Computed values

crystal; symmetry; theory; remark; excess enthalpy over a mechanical mixture of C2/m Mg2Ge3O8 and C2/m Mg2Sn3O8 [meV/atom]
Mg2Sn2GeO8; C2; BLYP; doubtful: it includes the strain energy of another functional's geometry; 17.20